Computed values

formula  case  method  remark  potential step (top vacuum minus bottom vacuum) [mV]  interlayer shear mode (SM) frequency for rigid layers [cm-1]  layer-breathing mode (LBM) frequency for rigid layers [cm-1]
a bilayer of GaSe-type Ga2SSe (S-Ga-Ga-Se from the bottom) on HfS2 in AbC BaaB stacking  sites lettered from the bottom, anions in capitals, strained to a common lattice  rev-vdW-DF2  not checked against measurements  210.0  12.6  28.5